Compound	Symmetry	Case	Functional	Energy ħω of the lower of the two S modes transverse to the diffusion path (frozen lattice) [meV]	ħω of S (stiffer of two modes perpendicular to the path, fixed host) [meV]
cobalt (Co)	P6<sub>3</sub>/mmc	migration of the S interstitial, FM, rate-limiting transition state for 2D diffusion within the (001) plane, S with 6 Co nearest neighbours, host Co displaced from ideal sites	RPBE	35	70